First-principles data

compound & space group & case & functional & defect formation enthalpy with the Fermi energy at midgap [eV] \\
\hline
Zn$_2$TeSe & I$\bar{4}$2d, No. 122 & substitutional Al on the Zn site, in the growth that favours it most & r2SCAN+rVV10 with HSE06 band edges & 0.18 \\
dicalcium plumbide (Ca$_2$Pb) & Pnma, No. 62 & substitutional In on the Pb site, in the growth that favours it most & r2SCAN with HSE06 band edges & -0.01 \\
half-Heusler NbRuSb & F-43m & O on Sb's site, in the growth that favours it most & r2SCAN with HSE06 band edges & 5.79 \\
Ba$_2$ZnO$_3$ & C2/c, No. 15 & substitutional Al on the Zn site, in the growth that favours it most & r2SCAN with HSE06 band edges & -0.53 \\